Calculated properties

formula & space group & case & functional & remark & quadrupole coupling eQVzz/h of ¹¹⁵In [MHz] & net spin on the atom (in its Voronoi cell) [electrons] \\
\hline
bixbyite In2O3 & Ia-3 & Ge on In's site next to N on O's site, charge +1, spin 1/2, on the In site with 6 O at a mean 2.18 Å, about C1 symmetry, nucleus: In with 5 O at 2.14 to 2.22 Å and 1 N at 2.21 Å, 2.21 Å from the atom with the most spin & PBEsol on HSE06 geometries & this charge is never the stable one & 130 & -0.005 \\